First-principles data

When the complex formed by a missing oxygen atom and a substitutional scandium impurity at the hafnium site in o-hafnium(IV) oxide (space group Pca2_1) (charge +2, spin 1/2, on the O site with 3 Hf at a mean 2.10 Å, about C1 symmetry, nucleus: Hf with 7 O at 2.03 to 2.24 Å, 2.24 Å from the atom with the most spin) is calculated with HSE (remark: the electron may be partly the host's own; the isotropic part lacks core polarization), the isotropic hyperfine coupling constant of ¹⁷⁷Hf is -15.7 MHz and the ¹⁷⁷Hf dipolar HFC A_dip (A∥ = A_iso + 2A_dip) is -0.66 MHz.